Within DFT-r2SCAN, Sc3NiSn2 (Pnma) is found to have a net spin moment of 0.11 μB per atom.

Ni5Rh6Ir (Cmmm) was studied in DFT-r2SCAN, where its net spin moment equals 0.67 μB per atom.

Ca2Ta2VO8 (C2/c) was studied in r²SCAN+U, where its net spin moment equals 0.00 μB per atom.

RbNa2MnCl6 (P1) was studied in r²SCAN+U+rVV10, where its net spin moment equals 0.40 μB per atom.

Within DFT-r2SCAN, Y2Pt (Cmc21) is found to have a net spin moment of 0.00 μB per atom.

RbBi2F8 (C2/m) was studied in DFT-r2SCAN, where its net spin moment equals 0.00 μB per atom.

Within DFT-r2SCAN, AlCr2S4 (Fd-3m) is found to have a net spin moment of 0.97 μB per atom.

double perovskite Sr2CaIrO6 was studied in DFT-r2SCAN, where its net spin moment equals 0.00 μB per atom.

CoCrSbO6 (P42nm) was studied in r²SCAN+U, where its net spin moment equals 0.00 μB per atom.

AgPb3Br6Cl2 (C2/m) was studied in r²SCAN+rVV10, where its net spin moment equals 0.08 μB per atom.

Within DFT-r2SCAN, Ba7Au4Zn (Cm) is found to have a net spin moment of 0.01 μB per atom.

Na2CdUS4 (P2/m) was studied in DFT-r2SCAN, where its net spin moment equals 0.25 μB per atom.

Ba3Y2NpO9 (Immm) was studied in r²SCAN+U, where its net spin moment equals 0.00 μB per atom.

Sr8In2Sn (C2/m) was studied in DFT-r2SCAN, where its net spin moment equals 0.18 μB per atom.

Within r²SCAN+rVV10, Cs3Fe2S4 (Pnma) is found to have a net spin moment of 0.00 μB per atom.

Within r²SCAN+rVV10, CsCeTeSe (P-3m1) is found to have a net spin moment of 0.00 μB per atom.

EuHf(AsO4)2 (C2) was studied in DFT-r2SCAN, where its net spin moment equals 0.00 μB per atom.

La3Fe2Al3 (C2/m) was studied in DFT-r2SCAN, where its net spin moment equals 0.46 μB per atom.

Within DFT-r2SCAN, Sc2Co2In (Immm) is found to have a net spin moment of 0.00 μB per atom.

CaPaMo2O8 (I-4) was studied in r²SCAN+U, where its net spin moment equals 0.25 μB per atom.

Na5LiFe2(CO3)2(PO4)2 (Pm) was studied in r²SCAN+U, where its net spin moment equals 0.00 μB per atom.

Within r²SCAN+rVV10, Sr2NpZrS6 (P21/c) is found to have a net spin moment of 0.00 μB per atom.

Within DFT-r2SCAN, Zr6MnAu2 (P-62m) is found to have a net spin moment of 0.03 μB per atom.

Within DFT-r2SCAN, Mn2Pd3CuIn2 (R3m) is found to have a net spin moment of 1.10 μB per atom.